First-principles data

We ran LAK ΔSCF on r²SCAN geometries on a Ga atom (neighbours O at 1.82, 1.83 and 1.85 Å; H at 1.71 Å; nearest metal Zn at 3.07 Å; 1.71 Å from the defect) at an O vacancy holding one H (charge +1; as H on metal; the missing O was bonded to 3 Ga; nearest metals Ga at 1.8 Å, Ga at 1.9 Å, Ga at 2.5 Å, Zn at 3.4 Å and Zn at 3.6 Å) in amorphous GaZnO_x (Ga/Zn = 1/2) (remark: not checked against measurements; a learned potential made the glass; includes a lasting rearrangement of the glass; without the cell's charged background, about 0.2 eV higher per unit of positive charge) and found that its ΔBE(Ga 2p) relative to the Ga mean in the defect-free film is 0.57 eV. We ran r²SCAN ΔSCF on a Ga atom (neighbours O at 1.86, 1.91, 1.94 and 2.26 Å; H at 1.68 Å; nearest metal Zn at 3.02 Å; 1.68 Å from the defect) at an O vacancy with one H 5.5 Å away (charge +1; as H on metal; the missing O was bonded to 1 In and 2 Ga; the metals nearest to the vacant site are Ga at 1.8 Å, Ga at 2.1 Å, In at 2.3 Å, Ga at 2.8 Å and Ga at 3.3 Å) in amorphous oxide with a metal composition of In:Ga:Zn = 2:3:1 (remark: not checked against measurements; a learned potential made the glass; without the cell's charged background, about 0.2 eV higher per unit of positive charge) and found that its ΔBE(Ga 2p) relative to the Ga mean in the defect-free film is 0.40 eV. When a Ga atom (neighbours O at 1.81, 1.82 and 1.86 Å; H at 1.67 Å; nearest metal Ga at 3.12 Å; 1.67 Å from the defect) at an O vacancy holding two H (charge 0; as two H on metals; the missing O was bonded to 3 Ga; nearest metals Ga at 1.8 Å, Ga at 2.1 Å, Ga at 2.2 Å, Zn at 3.4 Å and Ga at 3.5 Å) in amorphous Ga-Zn oxide (Ga:Zn = 2:1) is calculated with r²SCAN ΔSCF (remark: not checked against measurements; a learned potential made the glass), the ΔBE(Ga 2p) relative to the Ga mean in the defect-free film is 0.42 eV. When a Ga atom (neighbours O at 1.83, 1.91, 1.93, 1.96 and 2.16 Å; nearest metal In at 3.13 Å; 2.69 Å from the defect) at interstitial H (charge +1; as a hydroxyl; nearest metals In at 2.6 Å, Ga at 2.6 Å, Ga at 2.7 Å, In at 2.9 Å and In at 2.9 Å) in amorphous In-Ga oxide (In:Ga = 3:1) is calculated with LAK ΔSCF on r²SCAN geometries (remark: not checked against measurements; a learned potential made the glass; without the cell's charged background, about 0.2 eV higher per unit of positive charge), the ΔBE(Ga 2p) relative to the Ga mean in the defect-free film is 0.14 eV. When a Ga atom (neighbours O at 1.79, 1.82, 1.84 and 1.90 Å; nearest metal In at 2.83 Å; 2.52 Å from the defect) at an O vacancy (charge +2; the missing O was bonded to 2 In, 1 Ga and 1 Zn; nearest metals Zn at 2.0 Å, Ga at 2.5 Å, In at 2.6 Å, In at 2.7 Å and Ga at 2.8 Å) in amorphous oxide with a metal composition of In:Ga:Zn = 2:1:2 is calculated with HSE06 ΔSCF on r²SCAN geometries (remark: not checked against measurements; a learned potential made the glass; without the cell's charged background, about 0.2 eV higher per unit of positive charge), the ΔBE(Ga 2p) relative to the Ga mean in the defect-free film is 0.27 eV. We ran r²SCAN ΔSCF on the nearest metal to an H on metal at an O vacancy holding one H (charge +1) in amorphous oxide with a metal composition of In:Ga:Zn = 2:1:3 (remark: not checked against measurements; a learned potential made the glass; without the cell's charged background, about 0.2 eV higher per unit of positive charge) and found that its ΔEB(Ga 2p) relative to the Ga average in the defect-free film (mean of 4 sites where the atom is Ga) is 0.22 eV, its minimum Ga 2p core-level shift (CLS) across 4 Ga sites, referenced to the mean Ga binding energy in the defect-free film is 0.08 eV and its Ga 2p chemical shift with respect to the average Ga 2p binding energy in the defect-free film, highest of 4 sites where that atom is gallium is 0.34 eV. When a Ga atom (neighbours O at 1.84, 1.92 and 2.02 Å; H at 1.58 Å; nearest metal Ga at 2.89 Å; 1.58 Å from the defect) at an O vacancy holding one H (charge -1; as H on metal; the missing O was bonded to 3 Ga; nearest metals Ga at 2.0 Å, Ga at 2.2 Å, Ga at 2.2 Å, Ga at 3.4 Å and In at 3.5 Å) in amorphous In-Ga oxide (In:Ga = 1:5) is calculated with HSE06 ΔSCF on r²SCAN geometries (remark: not checked against measurements; a learned potential made the glass; it may ionize in a larger cell; metals trap two of the electrons, and in HSE06 such forms are almost never as stable as charge +1; without the cell's charged background, about 0.2 eV higher per unit of positive charge), the ΔBE(Ga 2p) relative to the Ga mean in the defect-free film is -0.06 eV. We ran LAK ΔSCF on r²SCAN geometries on a Ga atom (neighbours O at 1.82, 1.83, 1.86 and 1.88 Å; nearest metal Ga at 2.82 Å; 1.96 Å from the defect) at an O vacancy (charge +2; the missing O was bonded to 3 Ga; nearest metals Ga at 2.0 Å, Ga at 2.1 Å, Ga at 2.7 Å, Ga at 2.7 Å and Zn at 3.2 Å) in amorphous GaZnO_x (Ga/Zn = 5/1) (remark: not checked against measurements; a learned potential made the glass; without the cell's charged background, about 0.2 eV higher per unit of positive charge) and found that its ΔBE(Ga 2p) relative to the Ga mean in the defect-free film is 0.21 eV. When a Ga atom (neighbours O at 1.82, 1.83 and 1.94 Å; H at 1.55 Å; nearest metal Ga at 2.84 Å; 1.55 Å from the defect) at an O vacancy holding two H (charge 0; as two H on metals; the missing O was bonded to 3 Ga; nearest metals Ga at 1.7 Å, Ga at 2.1 Å, Ga at 2.9 Å, Ga at 3.2 Å and Ga at 3.5 Å) in am-Ga2O3 is calculated with r²SCAN ΔSCF (remark: not checked against measurements; a learned potential made the glass), the ΔBE(Ga 2p) relative to the Ga mean in the defect-free film is -0.80 eV. We ran r²SCAN ΔSCF on HSE06 geometries on a Ga atom (bonded to 5 O at 1.81 to 2.21 Å; 3.7 Å from the defect's centre; 0.9 Å into the amorphous InGaZnO4 from the interface) at C on O's site with added H (charge +7; 4.6 Å into the amorphous InGaZnO4 from the interface) in a stack of amorphous Al2O3/amorphous InGaZnO4 heterostructure (remark: atoms' shifts narrowly missed their lab check; one small model of the interface; includes a wider rearrangement of the stack; an unsure alignment; atoms move off their sites) and found that its Ga 2p core-level shift with respect to the mean binding energy in the interior of a-InGaZnO4 without the defect is 1.59 eV. We ran HSE06 ΔSCF on r²SCAN geometries on a Ga atom (with a share of the trapped electrons; neighbours O at 1.85, 1.85 and 1.90 Å; nearest metal Zn at 2.53 Å; 2.56 Å from the defect) at interstitial H (charge -1; as a hydroxyl; nearest metals Zn at 2.3 Å, Zn at 2.4 Å, Zn at 2.6 Å, Ga at 2.6 Å and Zn at 2.6 Å) in amorphous GaZnO_x (Ga/Zn = 1/5) (remark: not checked against measurements; a learned potential made the glass; metals trap two of the electrons, and in HSE06 such forms are almost never as stable as charge +1; includes a lasting rearrangement of the glass; without the cell's charged background, about 0.2 eV higher per unit of positive charge) and found that its ΔBE(Ga 2p) relative to the Ga mean in the defect-free film is -0.22 eV. We ran HSE06 ΔSCF on r²SCAN geometries on a Ga atom (neighbours O at 1.86, 1.92, 2.11 and 2.25 Å; H at 1.53 Å; nearest metal Ga at 2.85 Å; 1.53 Å from the defect) at an O vacancy holding two H (charge 0; as two H on metals; the missing O was bonded to 2 In and 1 Ga; nearest metals Ga at 1.9 Å, Ga at 2.7 Å, In at 2.9 Å, Ga at 3.2 Å and In at 3.3 Å) in amorphous In-Ga oxide (In:Ga = 1:2) (remark: not checked against measurements; a learned potential made the glass) and found that its ΔBE(Ga 2p) relative to the Ga mean in the defect-free film is -0.06 eV. We ran PBEsol ΔSCF on HSE06 geometries on a Ga atom (bonded to 3 As at 2.45 to 2.57 Å and 1 S at 2.52 Å; bonded to the added S; 2.6 Å into the In0.5Ga0.5As from the interface) at an As dangling bond (backed by one As, one Ga and one In) with S in place of the As (charge 0; 1.3 Å into the In0.5Ga0.5As from the interface) in a stack of Al2O3 on As-terminated In0.5Ga0.5As(001) (remark: atoms' shifts narrowly missed their lab check; one small model of the interface; the alloy is an ordered stand-in) and found that its Ga 2p CLS vs. the mean BE in the defect-free In0.5Ga0.5As interior is 0.11 eV, its initial-state component of the Ga 2p binding-energy shift, referenced to the average peak position inside the pristine In0.5Ga0.5As is 0.03 eV and its Ga 2p CLS, final-state term (zero at the mean line inside defect-free In0.5Ga0.5As) is 0.08 eV. We ran LAK ΔSCF on r²SCAN geometries on a Ga atom (with a share of the trapped electrons; neighbours O at 1.99, 2.05, 2.06 and 2.18 Å; nearest metal Ga at 2.64 Å; 1.58 Å from the defect) at an O vacancy with one H 2.1 Å away (charge -1; as H on metal; the missing O was bonded to 2 Ga and 1 Zn; the metals nearest to the vacant site are Ga at 1.6 Å, Zn at 1.9 Å, Ga at 1.9 Å, Ga at 2.7 Å and Zn at 3.4 Å) in amorphous oxide with a metal composition of In:Ga:Zn = 2:1:1 (remark: not checked against measurements; a learned potential made the glass; it may ionize in a larger cell; metals trap two of the electrons, and in HSE06 such forms are almost never as stable as charge +1; without the cell's charged background, about 0.2 eV higher per unit of positive charge) and found that its ΔBE(Ga 2p) relative to the Ga mean in the defect-free film is -0.22 eV. We ran PBEsol ΔSCF on r²SCAN geometries on Ga on Hf's site next to La on Hf's site in HfZrO4 in Pc (polar orthorhombic phase, Hf and Zr in alternate (001) planes, charge -2, atom: Ga with 5 O at 1.91 to 2.29 Å, part of the defect) (remark: such values missed their lab check, which had only other elements) and found that its ΔEB(Ga 2p) relative to Ga_Hf (q = -1) is -0.06 eV. We ran PBEsol ΔSCF on HSE06 geometries on a Ga atom (bonded to 4 O at 1.86 to 1.89 Å; 2.9 Å from the defect's centre; 1.2 Å into the amorphous In3GaZn2O8 from the interface) at an O vacancy (charge +2; 1.1 Å into the amorphous In3GaZn2O8 from the interface) in a stack of amorphous Al2O3 on amorphous In3GaZn2O8 (remark: atoms' shifts narrowly missed their lab check; one small model of the interface; includes a wider rearrangement of the stack) and found that its ΔEB(Ga 2p) relative to the same atom in the defect-free system is 0.56 eV, its Ga 2p ΔBE, initial-state part (with defect minus without, same atom) is 0.56 eV and its Ga 2p ΔBE, final-state part (with defect minus without, same atom) is 0.00 eV. When a Ga atom (bonded to 3 O at 1.86 to 1.91 Å and 1 N at 1.87 Å; bonded to the added N; 2.6 Å into the amorphous InGaZnO4 from the interface) at an O vacancy with added N (charge -1; 1.3 Å into the amorphous InGaZnO4 from the interface) in a stack of amorphous SiO2/amorphous InGaZnO4 heterostructure is calculated with HSE06 ΔSCF (remark: atoms' shifts narrowly missed their lab check; one small model of the interface), the ΔEB(Ga 2p) relative to the same atom in the defect-free system is -0.65 eV. When a Ga atom (with a share of the trapped electrons; neighbours O at 1.84, 1.93 and 2.01 Å; nearest metal Zn at 2.39 Å; 1.67 Å from the defect) at an O vacancy with one H 3.5 Å away (charge -1; as H on metal; the missing O was bonded to 1 Ga and 3 Zn; the metals nearest to the vacant site are Zn at 1.5 Å, Ga at 1.7 Å, Zn at 2.0 Å, In at 3.3 Å and Ga at 3.5 Å) in amorphous oxide with a metal composition of In:Ga:Zn = 3:2:1 is calculated with LAK ΔSCF on r²SCAN geometries (remark: not checked against measurements; a learned potential made the glass; metals trap two of the electrons, and in HSE06 such forms are almost never as stable as charge +1; without the cell's charged background, about 0.2 eV higher per unit of positive charge), the ΔBE(Ga 2p) relative to the Ga mean in the defect-free film is -0.36 eV. We ran HSE06 ΔSCF on r²SCAN geometries on a Ga atom (neighbours O at 1.83, 1.84 and 1.91 Å; H at 1.57 Å; nearest metal Ga at 2.98 Å; 1.57 Å from the defect) at an O vacancy with one H 3.5 Å away (charge -1; as H on metal; the missing O was bonded to 2 In and 1 Ga; the metals nearest to the vacant site are In at 1.7 Å, In at 1.8 Å, In at 2.1 Å, In at 3.0 Å and In at 3.6 Å) in amorphous oxide with a metal composition of In:Ga:Zn = 4:1:1 (remark: not checked against measurements; a learned potential made the glass; it may ionize in a larger cell; metals trap two of the electrons, and in HSE06 such forms are almost never as stable as charge +1; without the cell's charged background, about 0.2 eV higher per unit of positive charge) and found that its ΔBE(Ga 2p) relative to the Ga mean in the defect-free film is -0.27 eV. We ran HSE06 ΔSCF on r²SCAN geometries on a Ga atom (neighbours O at 1.89, 1.93, 1.98, 1.99 and 2.00 Å; nearest metal Ga at 2.86 Å; 2.42 Å from the defect) at interstitial H (charge +1; as a hydroxyl; nearest metals Ga at 2.4 Å, In at 2.8 Å, Ga at 2.8 Å, Ga at 3.0 Å and In at 3.1 Å) in amorphous oxide with a metal composition of In:Ga:Zn = 1:4:1 (remark: not checked against measurements; a learned potential made the glass; without the cell's charged background, about 0.2 eV higher per unit of positive charge) and found that its ΔBE(Ga 2p) relative to the Ga mean in the defect-free film is 0.19 eV. We ran r²SCAN ΔSCF on a Ga atom (neighbours O at 1.82, 1.83 and 1.87 Å; H at 1.65 Å; nearest metal Ga at 3.07 Å; 1.65 Å from the defect) at interstitial H (charge -1; as H on metal; nearest metals Ga at 1.7 Å, In at 2.1 Å, Zn at 3.5 Å, Ga at 3.6 Å and Ga at 3.8 Å) in amorphous oxide with a metal composition of In:Ga:Zn = 1:2:1 (remark: not checked against measurements; a learned potential made the glass; usually not the lowest form at this charge; includes a lasting rearrangement of the glass; without the cell's charged background, about 0.2 eV higher per unit of positive charge) and found that its ΔBE(Ga 2p) relative to the Ga mean in the defect-free film is -0.29 eV. We ran PBEsol ΔSCF on r²SCAN geometries on Ga on Ge's site next to N on Ge's site in diamond-cubic Ge in Fd-3m (at the measured lattice, charge 0, atom: Ga with 1 N at 2.18 Å and 3 Ge at 2.48 to 2.49 Å, part of the defect) (remark: such values missed their lab check, which had only other elements; one k-point can split like atoms by about 0.3 eV; less sure, as charge may have moved towards the hole) and found that its ΔEB(Ga 2p) relative to Ga_Ge (q = -1) is 0.70 eV. We ran r²SCAN ΔSCF on the point defect Rh(i) in alpha-GaN (charge +3, atom: Ga with 4 N at 1.81 to 2.07 Å and 1 Rh at 2.32 Å, 2.3 Å from the defect) (remark: such values missed their lab check, which had only other elements) and found that its Ga 2p core-level shift relative to the perfect crystal is 1.92 eV, its initial-state component of the gallium 2p XPS chemical shift, referenced to the defect-free host is 2.07 eV and its final-state relaxation contribution to the Ga 2p BE shift from the perfect-lattice value is -0.15 eV. We ran LAK ΔSCF on r²SCAN geometries on a Ga atom (neighbours O at 1.79, 1.83, 1.84 and 1.94 Å; nearest metal In at 3.04 Å) in amorphous oxide with a metal composition of In:Ga:Zn = 1:1:4 (defect-free, quenched sample 6) (remark: not checked against measurements; a learned potential made the glass) and found that its ΔBE(Ga 2p) relative to the Ga mean in the defect-free film is 0.18 eV. When the (C(As)–Li(i)) defect complex in ZB GaAs (charge 0, atom: Ga with 1 C at 2.10 Å, 3 As at 2.48 to 2.59 Å and 1 Li at 2.62 Å, 2.1 Å from the defect) is calculated with r²SCAN ΔSCF (remark: such values missed their lab check, which had only other elements; one k-point can split like atoms by about 0.3 eV), the Ga 2p core-level shift relative to the perfect crystal is 0.03 eV, the initial-state component of the gallium 2p XPS chemical shift, referenced to the defect-free host is -0.01 eV and the final-state relaxation contribution to the Ga 2p BE shift from the perfect-lattice value is 0.04 eV. When a Ga atom (bonded to 3 N at 1.91 to 2.00 Å and 1 O at 1.94 Å; bonded to the added O; 1.2 Å into the Al0.25Ga0.75N from the interface at the N face (000-1) of Al0.25Ga0.75N) at an N dangling bond (backed by two Al and one Ga) with O in place of the N (charge 0; 1.0 Å into the Al0.25Ga0.75N from the interface at the N face (000-1) of Al0.25Ga0.75N) in a stack of SiO2 on the polar faces of Al0.25Ga0.75N is calculated with PBEsol ΔSCF on HSE06 geometries (remark: atoms' shifts narrowly missed their lab check; one small model of the interface), the Ga 2p CLS vs. the mean BE in the defect-free Al0.25Ga0.75N interior is 0.80 eV, the initial-state component of the Ga 2p binding-energy shift, referenced to the average peak position inside the pristine Al0.25Ga0.75N is 0.54 eV and the Ga 2p CLS, final-state term (zero at the mean line inside defect-free Al0.25Ga0.75N) is 0.26 eV. We ran LAK ΔSCF on r²SCAN geometries on a Ga atom (with a share of the trapped electrons; neighbours O at 1.86, 1.88 and 1.90 Å; nearest metal Zn at 2.45 Å; 1.64 Å from the defect) at an O vacancy (charge 0; the missing O was bonded to 1 Ga and 3 Zn; nearest metals Zn at 1.5 Å, Ga at 1.6 Å, Zn at 2.0 Å, Zn at 2.7 Å and Zn at 3.5 Å) in amorphous In-Ga-Zn oxide (In:Ga:Zn = 1:3:6) (remark: not checked against measurements; a learned potential made the glass) and found that its ΔBE(Ga 2p) relative to the Ga mean in the defect-free film is -0.61 eV. When the (Ga(Si)–Na(i)) defect complex in alpha-quartz SiO2 (charge 0, atom: Ga with 4 O at 1.78 to 1.85 Å, part of the defect) is calculated with HSE06 ΔSCF on r²SCAN geometries (remark: such values missed their lab check, which had only other elements), the ΔEB(Ga 2p) relative to Ga_Si (q = -1) is 1.26 eV. When a Ga atom (bonded to 3 N at 1.99 to 2.02 Å; 0.0 Å from the defect's centre; 0.6 Å into the GaN from the interface) at a Ga dangling bond (backed by three N) (charge 0; spin moment 1 μB; 0.6 Å into the GaN from the interface) in a stack of SiO2 on (1-100)-oriented GaN is calculated with HSE06 ΔSCF (remark: atoms' shifts narrowly missed their lab check; one small model of the interface; the mean of any spin-split line), the Ga 2p CLS vs. the mean BE in the defect-free GaN interior is -0.22 eV. When a Ga atom (bonded to 3 N at 1.95 to 2.00 Å; 1.9 Å from the defect's centre; 6.1 Å into the GaN from the interface at the Ga face (0001) of GaN) at an N vacancy (charge 0; spin moment 1 μB; 6.2 Å into the GaN from the interface at the N face (000-1) of GaN) in a stack of Al0.25Ga0.75N grown pseudomorphically on GaN(0001) is calculated with HSE06 ΔSCF (remark: atoms' shifts narrowly missed their lab check; one small model of the interface; the alloy is an ordered stand-in; the mean of any spin-split line), the ΔEB(Ga 2p) relative to the same atom in the defect-free system is -0.23 eV. We ran PBEsol ΔSCF on r²SCAN geometries on the (N(P)–Si(Ga)) defect complex in zinc-blende GaP (charge -1, atom: Ga with 1 N at 1.95 Å and 3 P at 2.35 to 2.42 Å, 2.0 Å from the defect) (remark: such values missed their lab check, which had only other elements; one k-point can split like atoms by about 0.3 eV) and found that its Ga 2p core-level shift relative to the perfect crystal is -0.21 eV. When a Ga atom (bonded to 1 H at 1.81 Å and 4 N at 1.97 to 2.02 Å; bonded to the added H; 4.0 Å into the GaN from the interface at the N face (000-1) of GaN) at interstitial H (charge -1; 4.7 Å into the GaN from the interface at the N face (000-1) of GaN) in a stack of GaN capped with Si3N4 on its polar surfaces is calculated with r²SCAN ΔSCF on HSE06 geometries (remark: atoms' shifts narrowly missed their lab check; one small model of the interface), the Ga 2p CLS vs. the mean BE in the defect-free GaN interior is -0.65 eV.